Calculated properties

InAlF4 in C2/c was studied in r2SCAN meta-GGA, where its Pugh's ductility index (B/G) equals 2.20, its longitudinal wave velocity equals 4.06 km s⁻¹, its sound velocity vT (shear mode) equals 2.16 km s⁻¹, its average acoustic velocity equals 2.41 km s⁻¹, its θD equals 302 K and its minimum phonon thermal conductivity equals 0.83 W/(m·K).
Mg2CrGa3 intermetallic in Cmcm was studied in r2SCAN meta-GGA (remark: metallic, and in good metals electrons carry most of the heat), where its Pugh's ductility index (B/G) equals 1.65, its longitudinal wave velocity equals 5.02 km s⁻¹, its sound velocity vT (shear mode) equals 2.91 km s⁻¹, its average acoustic velocity equals 3.23 km s⁻¹, its θD equals 372 K and its minimum phonon thermal conductivity equals 0.91 W/(m·K).
Ca3La2N4 (calcium lanthanum nitride) in C2/m was studied in r2SCAN meta-GGA, where its Pugh's ductility index (B/G) equals 1.80, its longitudinal wave velocity equals 4.63 km s⁻¹, its sound velocity vT (shear mode) equals 2.62 km s⁻¹, its average acoustic velocity equals 2.91 km s⁻¹, its θD equals 326 K and its minimum phonon thermal conductivity equals 0.77 W/(m·K).
Sc2NiIn2Sn4 intermetallic in Cmmm was studied in r2SCAN meta-GGA (remark: metallic, and in good metals electrons carry most of the heat), where its Pugh's ductility index (B/G) equals 1.84, its longitudinal wave velocity equals 4.22 km s⁻¹, its sound velocity vT (shear mode) equals 2.37 km s⁻¹, its average acoustic velocity equals 2.64 km s⁻¹, its θD equals 279 K and its minimum phonon thermal conductivity equals 0.63 W/(m·K).
SrRu(BO3)2 in R-3 was studied in r2SCAN meta-GGA, where its Pugh's ductility index (B/G) equals 2.65, its longitudinal wave velocity equals 6.45 km s⁻¹, its sound velocity vT (shear mode) equals 3.23 km s⁻¹, its average acoustic velocity equals 3.62 km s⁻¹, its θD equals 478 K and its minimum phonon thermal conductivity equals 1.4 W/(m·K).
BeCdSn2As4 in I-4 was studied in r2SCAN+rVV10, where its Pugh's ductility index (B/G) equals 1.87, its longitudinal wave velocity equals 4.45 km s⁻¹, its sound velocity vT (shear mode) equals 2.49 km s⁻¹, its average acoustic velocity equals 2.77 km s⁻¹, its θD equals 282 K and its minimum phonon thermal conductivity equals 0.62 W/(m·K).
Within r2SCAN+U, Co7(HPO4)4(PO4)2 in P-1 is found to have a Pugh's ductility index (B/G) of 2.25, a longitudinal wave velocity of 6.86 km s⁻¹, a sound velocity vT (shear mode) of 3.62 km s⁻¹, an average acoustic velocity of 4.05 km s⁻¹, a θD of 554 K and a minimum phonon thermal conductivity of 1.7 W/(m·K).
Within r2SCAN meta-GGA, Sr2Pt4AuIn3 intermetallic in P-4m2 (remark: metallic, and in good metals electrons carry most of the heat) is found to have a Pugh's ductility index (B/G) of 4.56, a longitudinal wave velocity of 3.30 km s⁻¹, a sound velocity vT (shear mode) of 1.36 km s⁻¹, an average acoustic velocity of 1.54 km s⁻¹, a θD of 162 K and a minimum phonon thermal conductivity of 0.42 W/(m·K).